First-principles data

r2SCAN+U run on monoclinic CeAsO3 (P21/c, #14) finished: magnetic moment = 0.2 μB/atom
r2SCAN+rVV10 run on orthorhombic CoRb2Te2 (Ibam, #72) finished: 4p-projected electron count per Rb site in the occupied bands = 6.0, centre of gravity of the occupied Rb 4p states with respect to the top of the valence band = -11.28 eV, 3d-projected electron count per Co site in the occupied bands = 7.6, centre of gravity of the occupied Co 3d states with respect to the top of the valence band = -2.12 eV, 5s-projected electron count per Te site in the occupied bands = 1.8, centre of gravity of the occupied Te 5s states with respect to the top of the valence band = -10.09 eV